First-principles data

r2SCAN+rVV10 run on SiO₂(101) surface in the α-cristobalite phase with a silanol number of 4.9 OH/nm² (single silanols), etch step (*O)3SiBr + H2O(g) → (*O)3Si(OH) + HBr(g) (H2O replacing Br), 1.63 nm² cell (remark: this method missed its lab check on barriers; a higher saddle may lie on the way) finished: activation energy E_a with respect to the adsorbed reactant state = 0.96 eV, transition-state energy minus the sum of the isolated reactant energies = 0.32 eV, reverse barrier from the adsorbed products = 1.00 eV
HSE06-D3(BJ)//r2SCAN+rVV10 run on Si(001)-(2×1):H with non-rebonded SB steps, reaction GeH4(g) + H* → GeH3* + H2(g) (exchange with a surface group; the molecule's Ge atom gives one of its own H atoms to the leaving group, and takes the surface's) at a surface Si atom at a step's edge, 4.73 nm² cell (remark: not checked against measurements; the saddle covers only part of the step) finished: energy barrier measured from the adsorbed state = 2.15 eV, ΔE‡ measured from the infinitely separated reactants = 1.85 eV, reverse barrier from the adsorbed products = 2.18 eV, ΔE‡_overall, largest rise from any state to a subsequent one, desorption step included = 2.15 eV